Computed values

Formula & System & Functional & Remark & Result \\
\hline
bare (1$\bar{1}$02) surface of α-Al$_{2}$O$_{3}$ & Cl atom (bonded to Si, and to Al of the surface) of intact adsorbed SiMe3Cl, coverage 0.82 per nm² & r2SCAN+rVV10 & at best metastable, as a reacted form is lower & bonded Cl–Si distance 2.14 angstrom; Cl–Al bond length to the surface 2.49 angstrom; perpendicular height above the outermost heavy atom of the adsorbate-free substrate 2.0 angstrom \\
monoclinic HfO$_{2}$ with a fluorinated (001) face carrying bridging fluorine at an areal density of 7.6 nm⁻² & Cl atom (in Cl3Si; bonded to Si, and to Hf of the surface) of reacted SiCl4 (split into Cl3Si (on Hf and O) and Cl (on Hf)), coverage 0.95 per nm² & r2SCAN+rVV10 & one of several forms of this termination; the surface is metastable, as it has a lower form; other products may be lower & bonded Cl–Si distance 2.09 angstrom; Cl–Hf bond length to the surface 2.81 angstrom; perpendicular height above the outermost heavy atom of the adsorbate-free substrate 1.4 angstrom \\
hydroxylated bixbyite In$_{2}$O$_{3}$(111) substrate with 3.4 × 10¹⁴ bridging OH groups/cm² & Cl atom (in Cl5Si2; bonded to Si; accepting an H bond from O) of the adsorbed product of the step O-H* + Si2Cl6 → O-Si(SiCl3)Cl2* + HCl (SiCl3 = trichlorosilyl), coverage 0.56 per nm² & r2SCAN+rVV10 & the product may have lower forms & bonded Cl–Si distance 2.23 angstrom; acceptor···H separation in the H bond accepted from O–H 2.57 angstrom; perpendicular height above the outermost heavy atom of the adsorbate-free substrate 2.0 angstrom \\
clean Ir(111) & Cl atom (bonded to Si, and to Ir of the surface) of intact adsorbed SiCl2, coverage 0.98 per nm² & r2SCAN+rVV10 & at best metastable, as a reacted form is lower & bonded Cl–Si distance 2.16 angstrom; Cl–Ir bond length to the surface 2.55 angstrom; perpendicular height above the outermost heavy atom of the adsorbate-free substrate 2.6 angstrom \\
bare β-Ga$_{2}$O$_{3}$ (010) surface & Cl atom (bonded to Si, and to Ga of the surface) of intact adsorbed SiMe3Cl, coverage 0.73 per nm² & r2SCAN+rVV10 & the surface is metastable, as it has a lower form; at best metastable, as a reacted form is lower & bonded Cl–Si distance 2.16 angstrom; Cl–Ga bond length to the surface 2.43 angstrom; perpendicular height above the outermost heavy atom of the adsorbate-free substrate 2.0 angstrom \\
adsorbate-free 4H-SiC(11$\bar{2}$0) surface & Cl atom (in Cl3Si; bonded to Si, and to Si of the surface) of reacted SiCl4 (split into Cl3Si (on C and Si) and Cl (on Si)), coverage 0.93 per nm² & r2SCAN+rVV10 & other products may be lower & bonded Cl–Si distance 2.15 angstrom; Cl–Si bond length to the surface 2.31 angstrom; perpendicular height above the outermost heavy atom of the adsorbate-free substrate 1.8 angstrom \\
bare monoclinic ZrO2(-111) & Cl atom (in C2H6ClSi; bonded to Si, and to Zr of the surface) of reacted SiMe2Cl2 (split into C2H6ClSi (on O and Zr) and Cl (on Zr)), coverage 0.75 per nm² & r2SCAN+rVV10 & other products may be lower & bonded Cl–Si distance 2.15 angstrom; Cl–Zr bond length to the surface 2.87 angstrom; perpendicular height above the outermost heavy atom of the adsorbate-free substrate 1.9 angstrom \\